HISS gives an O vacancy near the interface of Al2O3 on Al0.25Ga0.75N(0001) (2.9 Å into the amorphous Al2O3 from interface 2, the N face, (000-1), of Al0.25Ga0.75N against Al2O3, at a site bonded to 3 Al) (remark: one site in one model; shallow levels aren't counted; includes a wider rearrangement of the stack; a lower structure may be missing) a stable charge with the Fermi level at the VBM of Al0.25Ga0.75N of 2 e and a stable charge with the Fermi level at the CBM of Al0.25Ga0.75N of 0.00 e.
HISS predicts that a dangling bond on an N atom bonded to two Al and one Ga, near Si3N4/polar-Al0.25Ga0.75N interfaces (d = 1.0 Å into Al0.25Ga0.75N, interface 2: N-polar Al0.25Ga0.75N(000-1)/Si3N4) (remark: one site in one model; shallow levels aren't counted) has a stable charge with the Fermi level at the VBM of Al0.25Ga0.75N of 0.00 e and a stable charge with the Fermi level at the CBM of Al0.25Ga0.75N of -1 e.
DFT-r2SCAN gives a threefold-coordinated Ga atom with one dangling bond and three N neighbours, near the interface between SiO2 and the polar faces of Al0.25Ga0.75N (0.5 Å inside Al0.25Ga0.75N from interface 1, where its (0001) metal face meets SiO2) (remark: one site in one model; shallow levels aren't counted) a stable charge with the Fermi level at the VBM of Al0.25Ga0.75N of 1 e and a stable charge with the Fermi level at the CBM of Al0.25Ga0.75N of 0.00 e.